H8As2ClF [F-43m]
functional: r2SCAN
calculated bandgap energy: 5.29 eV